{"compound": "reaction ZrCp2Cl2* + H* → ZrCpCl2* + CpH* on Al-terminated D023-ZrAl3(110)", "method": "optB88-vdW//rev-vdW-DF2", "remark": "this method puts whole depositions too far uphill", "reaction energy (each species adsorbed separately) [eV]": -0.30}
{"compound": "Si0.5Ge0.5(100)-(2×1), with one H on each dimer atom", "system": "etch step (*Ge)(*Si)GeH2 → the surface without it + GeH2(g) (GeH2 leaving; once the site has reacted with 1 H2), at the Ge that starts bonded to H at 1.53, H at 1.54, Si at 2.39 and Ge at 2.43 Å, whose 2.39 Å bond breaks, whose 2.43 Å bond breaks, 1.22 nm² cell", "method": "RPBE//r2SCAN+rVV10", "remark": "r2SCAN+rVV10 missed its lab check on desorption; one random arrangement of the alloy", "reaction energy (to the separated products) [eV]": 2.94}
{"compound": "WF₆* + AlH₂* → WF₅* + AlH₂F* on W(110)", "method": "optB88-vdW//rev-vdW-DF2", "remark": "this method puts whole depositions too far uphill; an adsorbed state has a lower form, perhaps behind a barrier", "reaction energy (each species adsorbed separately) [eV]": -2.83}
{"compound": "*SiIN(C(CH₃)(NCH₃))(CH₃) → *Me-amd + *SiI on CoSi₂(110) (Co/Si-term.)", "system": "Me-amd: N,N'-dimethylacetamidinate", "method": "rev-vdW-DF2", "remark": "not checked against measurements", "reaction energy (each species adsorbed separately) [eV]": -0.59}
{"compound": "NiO (100) surface, no adsorbates", "system": "etch step *OH + *OH → *O + H2O(g) (H2O forming from OH and a neighbouring OH; once the site has reacted with 2 HF), surface area of 1.38 nm² per cell", "method": "r2SCAN+rVV10", "remark": "not checked against measurements; no Hubbard U; other bonds change too; the initial surface may have a lower form; the reference surface relaxed to a lower form", "reaction energy (to the separated products, at the best site found) [eV]": 1.05}
{"compound": "Ge(110), with one H on each top Ge atom", "system": "etch step (*Ge)(*GeH)GeF2 → the surface without it + GeF2(g) (GeF2 leaving; once the site has reacted with 1 HF), 1.36 nm² cell", "method": "RPBE//r2SCAN+rVV10", "remark": "not checked against measurements", "reaction energy (to the adsorbed products, before desorption) [eV]": 0.11}
{"compound": "the reaction SiH3Cl* → SiH3* + Cl* on Si-terminated tetragonal WSi2(112) precovered with 12.9 O per nm²", "system": "1.24 nm² cell", "method": "r2SCAN+rVV10//rev-vdW-DF2", "remark": "not checked against measurements; the surface itself rearranges; it may split as it lands; may include a further rebuilding of the surface", "reaction energy (each species adsorbed separately) [eV]": -0.47}
{"compound": "dissociation of adsorbed H₂O₂ into adsorbed OOH and H on CO-precovered Ir(111) (7.8 CO per nm²)", "system": "in-plane cell area 1.03 nm²", "method": "optB88-vdW//rev-vdW-DF2", "remark": "not checked against measurements; the layer rearranges into a higher form than its reference, and a lower one may exist; an adsorbed state may be short-lived", "reaction energy (each species adsorbed separately) [eV]": 0.14}
{"compound": "reaction AlH(iPr-amd)* → Al(iPr-amd)* + H* on Al-terminated NiAl(100)", "system": "iPr-amd: N,N'-diisopropylacetamidinate", "method": "rev-vdW-DF2", "remark": "this method puts whole depositions too far uphill", "reaction energy (each species adsorbed separately) [eV]": 0.04}
{"compound": "Rh(CH₂CHCH₂)(CO)₂* + O* -> Rh(CO)₂* + CH₂CH(CH₂)O* on Rh (100)", "method": "rev-vdW-DF2", "remark": "this method puts whole depositions too far uphill", "reaction energy (each species adsorbed separately) [eV]": 0.25}
{"compound": "TiSi₂O₆ in non-crystalline form", "system": "reaction Si-O + NH3 → Si-NH2 + H-O of one molecule with one Si-O bond, one typical bond, r(Si–O) = 1.6 Å, CN(attacked Si) = 4 O, CN(leaving O) = 1 Si + 2 Ti, θ at O = 100°, 151° relative to the bond", "method": "r2SCAN on r2SCAN+rVV10 geometries", "remark": "the same calculation in r2SCAN+rVV10 missed its lab check on reaction energies; a learned potential made the glass; other bonds change too; the search is unsure in glasses with a metal; the attacked bond doesn't fully break; includes a lasting rearrangement of the glass", "reaction energy (from the free gas and the empty glass, negative if favourable) [eV]": 0.84}
{"compound": "the reaction PtO(Cp)* → Pt(Cp)* + O* on Pt(111)", "method": "rev-vdW-DF2", "remark": "this method puts whole depositions too far uphill; an adsorbate's ring lies on the surface, and has nearly left its metal", "reaction energy (each species adsorbed separately) [eV]": -0.28}